Calculated properties

| Formula | Space group | Case | Functional | Minimum optical phonon frequency ω_min at the Γ point (imaginary modes negative) [cm-1] | Average electronic part of the relative permittivity | Orientationally averaged refractive index in the long-wavelength limit |
|---|---|---|---|---|---|---|
| monoclinic SnGeSi2O8 | P2/m | [010] axis strained uniaxially by +2% | PBE | 144.6 | 4.136 | 2.034 |